Simulation summary

crystal  symmetry  case  functional  remark  result
La6CoTe2  P31m  -  r2SCAN  -  lattice parameter along the a axis 8.827 Å; unit cell dimension c 4.042 Å
HgGe2S2  R-3m  -  PBEsol  -  elastic stiffness c44 4.47 GPa; Poisson's ratio νH in the Hill approximation 0.285
(110)-oriented Fr4HfTe4 surface  I-42m  16.4 Å thin film  r2SCAN  -  EA 1.59 eV
RbMgRhCl6  P312  -  PBEsol  without LO-TO splitting  highest optical phonon frequency at Γ 340 cm^-1
Zr10Ga3Bi3  P-62m  neutral Ga-on-Zr antisite defect (GaZr) (next to 3 Bi, 2 Ga and 10 Zr), cell size N_atoms = 32  r2SCAN+D3(BJ)-ATM+SOC  -  density of states within about 0.4 eV of the Fermi energy 0.631 states/eV per atom
(11-20)-oriented V4InC2As surface  P-6m2  4.5 Å thin film  PBEsol  -  density of states within about 0.2 eV of the Fermi energy 0.735 states/eV per atom
Li2ZnSiS2Te2  C2  -  SOGGA  -  formation enthalpy -0.69 eV/atom
(11-20)-oriented Zr4GeC2S surface  P-6m2  5.0 Å thin film  PBEsol  -  E_surf 2.29 J/m²
Ba4LaRu3O12  R-3m  Mo substituting for Ru (site 1 of 2), 1 in 6  HSE12  not the ground state  total magnetization of the cell 8.005 μ_B; largest local magnetic moment (spin contribution) 1.387 μ_B
In4Ga2PAs5  C2  -  r2SCAN-L  -  computed energy of the lowest unoccupied state relative to the highest occupied state 0.188 eV
(010)-oriented LaSeO3F surface  P2_1/m  7.4 Å thin film  HSE06  -  ⟨dNN⟩ 1.908 Å; geometric slab thickness excluding atomic radii 6.010 Å; smallest interatomic separation 1.680 Å
(11-20)-oriented Mg2Ni3In surface  P6_3/mmc  7.6 Å thin film  LDA  doubtful: it includes the strain energy of another functional's geometry  E_surf 1.61 J/m²
(11-20)-oriented SrMgPd2 surface  R-3m  4.5 Å thin film  vdW-DF-C09  -  density of states within about 0.2 eV of the Fermi energy 0.505 states/eV per atom
AuIn2  Fm-3m  (311) surface, 7.9 Å film  PBEsol  -  density of states within about 0.2 eV of the Fermi energy 0.472 states/eV per atom
HgAs2  P-3m1  (10-11) surface, 8.4 Å film  HSE06  -  computed electronic band gap 0.00 eV
Mo2IrRh5  Amm2  neutral Rh vacancy (site 3 of 3), 32-atom cell  HSE06  -  density of states within about 0.4 eV of the Fermi energy 0.573 states/eV per atom
YZr5Zn6  Immm  -  PBEsol  -  Debye temperature from elastic wave velocities 299.1 K
HfSn2Pt2S10  P3m1  substitutional Al on the Sn site (AlSn) (site 1 of 2), 1 in every 6 substituted  r2SCAN+rVV10+SOC  -  ΔE_sub -0.87 eV
ZnAl  P4/nmm  neutral Zn monovacancy (VZn), supercell of 32 atoms, under zinc-rich conditions  r2SCAN  -  E_f 0.55 eV
(11-20)-oriented V4InC2Sb surface  P-6m2  6.1 Å thin film  HSE06  -  density of states within about 0.2 eV of the Fermi energy 0.429 states/eV per atom
Mg2WPd9  P4/mmm  -  r2SCAN+SOC  -  V/N 15.1 Å³/atom
Ni12CrGe5  C2/m  close pair  r2SCAN  -  density of states within about 0.4 eV of the Fermi energy 0.650 states/eV per atom; spin polarisation near the Fermi level 11.08 %; total magnetization of the cell 8.483 μ_B; largest local magnetic moment (spin contribution) 2.982 μ_B; E_int of the pair (< 0 for attraction) -0.031 eV
Zr2VCo3  R-3m  neutral vanadium-on-Zr antisite defect, pure-element reservoirs, 24-atom supercell  LDA  doubtful: it includes the strain energy of another functional's geometry  E_f 1.15 eV
Y3InS  Cmcm  -  HSE06  doubtful: it includes the strain energy of another functional's geometry  formation enthalpy -1.23 eV/atom